Computed values

a bilayer of WSSe (S-W-Se from the bottom) on WSSe (Se-W-S from the bottom) sliding from AbA BcB to AbA CaC stacking, under a vertical pressure of 2 GPa, sites lettered from the bottom, anions in capitals
functional: r²SCAN+rVV10
remark: this method missed its lab check
shear domain wall width (Frenkel-Kontorova model): 3.28 nm